Calculated properties

rhombohedral lanthanum aluminate (R-3c), complex formed by Si incorporated on the Al sublattice and Hf incorporated on the Al sublattice (Si_Al–Hf_Al); HSE06; complex binding energy for (Hf_Al-Si_Al) (q = +2) formed from Hf_Al (q = +1) + Si_Al (q = +1) (isolated defects minus complex): -0.03 eV